P substituting for Ni at the Σ3 (111)[1-10] symmetric tilt grain boundary in fluorite NiSi2, most stable site, one solute atom per 0.88 nm² / DFT-r2SCAN / d_min(P-Ni) at the P solute 2.29 Å / d_min(P-Si) at the P solute 2.38 Å / Q_Bader(P solute) -1.00 e / V_Vor(P solute) 16.9 Å^3